Calculated properties

1. CdSnP$_2$ chalcopyrite, arsenic substitutional on phosphorus, 1 in 16: LC-ωPBE theoretical widest gap near the Fermi level 5.946 eV, theoretical gap between filled and empty levels 5.946 eV; vs experiment: undoped CdSnP2 (I-42d): band gap = 1.14 eV
2. UReB$_4$(010) slab (space group Cmmm), 4.6 Å film: r2SCAN+SOC work function 3.31 eV
3. AcOH(110) slab (space group F$\bar{4}$3m), 6.2 Å film: MACE-MPA-0 (machine-learned potential) surface energy 0.62 J/m²
4. GaSnBi (space group I4mm): HSE06 hybrid DFT theoretical band gap 0.00 eV